First-principles data

With GGA-PBEsol, we obtain for a (110)-oriented PdCuAl2 surface [Fm-3m] (8.5 Å slab) (remark: doubtful) an average DOS within approximately ±0.2 eV of the Fermi level of 0.386 states/eV per atom.
With DFT-LDA, we obtain for CaScCu2Ge2 [P-3m1] (remark: doubtful: it includes the strain energy of another functional's geometry) a heat of formation of -0.60 eV/atom.